First-principles data

We ran PBEsol at r2SCAN's lattice on the (Ca_Al + Si_Al) complex in AlN (charge state +1, C1 symmetry) and found that its mean separation of the defect's silicon atom from 2 neighbouring nitrogen atoms is 1.749 Å.